First-principles data

formula	symmetry	functional	density of states within about 0.4 eV of the Fermi level [states/eV per atom]
Pt3TeS5	No. 8	rev-vdW-DF2	0.208